First-principles data

[GFN1-xTB (tight binding)] W2Mo2S3Se5 (No. 156), +1.5% biaxial strain in the (0001) plane, other dimensions held: harmonic mean of the directional hole effective masses = 0.819 m0, E_strain = 4.831 meV atom⁻¹, ⟨σ∥⟩ (tension positive) = 2.718 GPa